First-principles data

Crystal  Space group  Method  Shortest distance from P to its first shell of neighbours [Å]  Longest distance from P to its first shell of neighbours [Å]
RuPSe  P21/c  DFT-r2SCAN  2.393  2.403
GaAlB2P4  Pm, No. 6  DFT-HSE06  1.964  2.359
GaAl3N3P  Cm  DFT-r2SCAN  2.200  2.242
AlIn3NP3  Cm, No. 8  DFT-r2SCAN  2.379  2.574
Sc4PAsBi2  P2/m, No. 10  DFT-r2SCAN  2.705  2.708